chalcopyrite CuAlSe₂ | r2SCAN meta-GGA | highest principal lattice thermal conductivity (LTC) at 300 K from an r2SCAN phonon BTE calculation: 6.07 W/(m K)